Simulation summary

With r2SCAN, we obtain for interstitial C at the Si-terminated CoSi2(111)/Si-terminated 3C-SiC(111) coincidence interface (interfacial solute density of one atom per 1.10 nm², 9:13 surface cells in coincidence at 13.9°, SiC side strained by 1.5% and 1.5%) (remark: not checked against measurements; an idealized interface, with no sites tried inside the SiC; it's nearly two separate defects in one place; on the faces it's nearly two separate defects) a free-surface segregation energy from its most stable form, which pushes one Co off its site into an interstice, in bulk CoSi2 (negative if bound) (solute on the CoSi2 fracture surface) of -1.29 eV.

Calculations on fluorine incorporated interstitially at the coincidence phase boundary between Si-terminated, (111)-oriented CoSi2 and (0001)-oriented ruthenium (0.86 nm² of interface per solute atom, supercell with 7:13 surface cells, rotation angle 5.2°, in-plane strains in Ru of 2% and 2%) with r2SCAN (remark: not checked against measurements; an idealized interface, with no sites tried inside the Ru; the conductor would break within itself first) yield a free-surface segregation energy from its most stable form, which pushes one Co off its site into an interstice, in bulk CoSi2 (negative if bound) (solute on the CoSi2 fracture surface) of -3.15 eV.

Calculations on interstitial N at the coincidence interface of Si-terminated CoSi2(111) with N-terminated wurtzite AlN(000-1) (interfacial solute density of one atom per 1.10 nm², 9:13 surface cells in coincidence at 13.9°, AlN side strained by 0.7% and 0.7%) with r2SCAN (remark: not checked against measurements; an idealized interface, with no sites tried inside the AlN; the conductor would break within itself first) yield a free-surface segregation energy from its most stable form, which pushes one Co off its site into an interstice, in bulk CoSi2 (negative if bound) (solute on the CoSi2 fracture surface) of -1.43 eV.